Relaxed structures from a DFT study of interstitial Fe in B4C (Cm)

They can include metastable forms and reference structures, such as a clean host or a free molecule. Learned potentials proposed many of the starting structures, and made any amorphous part.

A periodic cell (B96C24Fe, charge +3, net moment 5 μB), relaxed in DD-RSH-CAM with forces of up to 0.10 eV/Å left:
121
Lattice="-4.8622 0 8.8409 -8.7521 -5.594 -0.0004 8.7521 -5.594 0.0004" pbc="T T T"
B -4.372 -2.798 -0.001
B 0.865 -9.724 0.516
B 0.868 -7.057 0.513
B 5.247 -6.955 0.53
B -3.448 -6.938 0.507
B -3.502 -4.232 0.529
B 0.81 -4.237 0.471
B 5.308 -4.249 0.505
B 0.816 -1.357 0.47
B -1.976 -9.283 1.343
B -1.977 -7.5 1.342
B -6.361 -6.345 1.326
B 2.391 -4.842 1.322
B -2.005 -3.696 1.348
Fe 2.135 -2.796 1.332
B -2.005 -1.897 1.346
B -0.573 -10.255 1.433
B 3.817 -7.493 1.439
B -4.827 -7.416 1.432
B 2.374 -6.563 1.359
B -0.572 -6.526 1.433
B -0.609 -4.717 1.423
B -6.378 -4.624 1.357
B 3.928 -3.77 1.432
B -4.934 -3.692 1.441
B -0.606 -0.876 1.425
B 0.93 -9.735 2.284
B -3.385 -6.951 2.291
B 0.932 -7.044 2.28
B 5.322 -6.966 2.283
B -7.875 -6.934 2.297
B 0.872 -4.251 2.297
B -3.428 -4.219 2.281
B 5.37 -4.237 2.289
B -2.524 -8.39 2.801
B 1.811 -5.638 2.812
B -6.941 -5.545 2.814
B -2.556 -2.795 2.799
B -4.307 -8.392 2.939
B -8.757 -5.555 2.925
B -0.007 -5.633 2.923
B -4.351 -2.797 2.92
C 1.066 -8.389 3.114
C -3.293 -5.59 3.107
C 5.46 -5.596 3.109
C 1.074 -2.795 3.093
B -0.268 -8.389 3.624
B -4.634 -5.566 3.602
B 4.117 -5.62 3.6
B -0.293 -2.796 3.559
C -1.615 -8.389 4.1
C -5.988 -5.585 4.079
C 2.763 -5.6 4.078
C -1.612 -2.795 4.093
B -6.799 -8.391 4.431
C -5.071 -8.388 4.395
C -9.464 -5.582 4.409
B -2.43 -5.594 4.427
C -0.711 -5.6 4.408
B -6.804 -2.798 4.425
C -5.078 -2.795 4.404
B -2.431 -0.002 4.429
B 2.811 -6.956 4.95
B -5.939 -6.946 4.939
B -5.937 -4.23 4.949
B -1.558 -4.161 4.948
B 2.818 -4.24 4.936
B -1.556 -1.432 4.947
B -1.57 -9.749 4.96
B -1.566 -7.032 4.957
B -4.429 -9.293 5.758
B -7.386 -7.48 5.846
B -4.431 -7.489 5.757
B -8.803 -6.489 5.764
B -0.057 -6.497 5.775
B -8.81 -4.692 5.773
B -0.052 -4.698 5.763
B -4.436 -3.698 5.766
B 1.368 -3.708 5.848
B -4.437 -1.897 5.765
B -3.009 -10.278 5.859
B 1.368 -7.482 5.857
B -3.008 -6.503 5.86
B -3.008 -4.68 5.86
B -7.383 -3.706 5.858
B -3.007 -0.913 5.863
B -1.488 -9.757 6.702
B -5.867 -6.97 6.681
B -1.486 -7.023 6.7
B 2.882 -6.961 6.697
B -5.868 -4.226 6.695
B -1.488 -4.177 6.697
B 2.888 -4.218 6.679
B -1.486 -1.415 6.696
B -4.99 -8.39 7.199
B -9.369 -5.588 7.223
B -0.618 -5.596 7.222
B -5.018 -2.796 7.206
B -6.775 -8.393 7.315
B -11.163 -5.578 7.33
B -2.412 -5.611 7.328
B -6.801 -2.798 7.336
C -1.349 -8.39 7.526
C -5.735 -5.604 7.502
C 3.018 -5.583 7.504
C -1.31 -2.796 7.525
B -2.717 -2.796 7.715
B -2.703 -8.391 7.968
B -7.086 -5.574 7.959
B 1.667 -5.612 7.959
C -4.045 -8.391 8.487
C -8.413 -5.584 8.502
C 0.339 -5.602 8.501
C -4 -2.796 8.47
B -4.897 -11.14 8.823
B -9.18 -8.391 8.815
C -7.477 -8.388 8.811
B -4.897 -5.643 8.821
C -3.149 -5.638 8.804
C -11.9 -5.544 8.805
C -7.511 -2.795 8.825

A periodic cell (B96C24Fe, charge +2, net moment 2 μB), relaxed in DD-RSH-CAM:
121
Lattice="-4.8622 0 8.8409 -8.7521 -5.594 -0.0004 8.7521 -5.594 0.0004" pbc="T T T"
B -4.377 -2.797 0
B 0.866 -9.732 0.516
B 0.867 -7.044 0.513
B 5.245 -6.955 0.527
B -3.455 -6.943 0.507
B -3.508 -4.232 0.527
B 0.809 -4.215 0.477
B 5.294 -4.247 0.511
B 0.82 -1.389 0.474
B -1.98 -9.287 1.343
B -1.978 -7.504 1.339
B -6.343 -6.372 1.327
B 2.366 -4.798 1.329
B -2.008 -3.699 1.344
B -2.004 -1.898 1.343
B -0.571 -10.256 1.43
B 3.811 -7.487 1.439
B -4.837 -7.418 1.429
B -0.574 -6.526 1.431
B 2.376 -6.533 1.357
B -0.605 -4.712 1.426
B -6.385 -4.642 1.357
B -4.942 -3.694 1.441
B 3.917 -3.75 1.438
Fe 2.128 -2.788 1.37
B -0.596 -0.884 1.43
B 0.932 -9.74 2.281
B -7.873 -6.958 2.313
B -3.389 -6.952 2.284
B 0.934 -7.036 2.279
B 5.322 -6.966 2.279
B -3.431 -4.22 2.279
B 0.87 -4.236 2.301
B 5.36 -4.234 2.285
B -2.529 -8.391 2.799
B -6.942 -5.553 2.808
B 1.802 -5.626 2.81
B -2.557 -2.796 2.795
B -4.311 -8.387 2.929
B -8.752 -5.556 2.918
B -0.008 -5.628 2.918
B -4.351 -2.796 2.917
C 1.072 -8.388 3.111
C -3.293 -5.591 3.106
C 5.457 -5.596 3.108
C 1.08 -2.794 3.106
B -0.287 -2.806 3.548
B -0.265 -8.388 3.608
B -4.637 -5.575 3.592
B 4.111 -5.614 3.592
C -1.61 -8.391 4.095
C -5.988 -5.586 4.08
C 2.76 -5.598 4.079
C -1.608 -2.797 4.086
B -6.802 -8.393 4.436
C -5.07 -8.39 4.396
C -9.461 -5.586 4.403
B -2.431 -5.592 4.427
C -0.713 -5.602 4.404
B -6.804 -2.796 4.423
C -5.08 -2.795 4.4
B -2.43 -0.004 4.426
B 2.812 -6.955 4.949
B -5.935 -6.949 4.939
B -5.938 -4.231 4.946
B -1.557 -4.16 4.946
B 2.82 -4.24 4.94
B -1.553 -1.435 4.945
B -1.565 -9.751 4.952
B -1.566 -7.032 4.952
B -4.427 -9.294 5.76
B -7.38 -7.481 5.849
B -4.427 -7.492 5.758
B -8.802 -6.492 5.762
B -0.056 -6.498 5.77
B -8.806 -4.694 5.766
B -0.05 -4.7 5.76
B -4.434 -3.699 5.761
B -4.433 -1.897 5.76
B -3.004 -10.279 5.855
B 1.37 -7.481 5.857
B -3.006 -6.501 5.858
B -3.004 -4.68 5.858
B -7.381 -3.704 5.857
B 1.373 -3.708 5.853
B -3.002 -0.911 5.861
B -1.486 -9.759 6.697
B -5.863 -6.97 6.683
B -1.487 -7.021 6.697
B 2.887 -6.962 6.695
B -5.866 -4.226 6.692
B -1.482 -4.175 6.692
B 2.892 -4.219 6.685
B -1.48 -1.418 6.691
B -4.986 -8.39 7.202
B -9.366 -5.59 7.216
B -0.615 -5.596 7.217
B -5.008 -2.799 7.2
B -6.773 -8.392 7.319
B -11.161 -5.582 7.328
B -2.411 -5.603 7.328
B -6.793 -2.798 7.335
C -1.349 -8.391 7.521
C -5.735 -5.604 7.504
C 3.021 -5.586 7.51
C -1.32 -2.796 7.515
B -2.715 -2.796 7.798
B -2.699 -8.391 7.973
B -7.085 -5.577 7.962
B 1.67 -5.608 7.966
C -4.04 -8.39 8.49
C -8.413 -5.584 8.5
C 0.338 -5.601 8.499
C -4.017 -2.794 8.476
B -4.892 -11.151 8.835
B -9.192 -8.391 8.821
C -7.482 -8.392 8.809
C -11.897 -5.564 8.809
B -4.9 -5.632 8.829
C -3.157 -5.619 8.804
C -7.514 -2.796 8.822
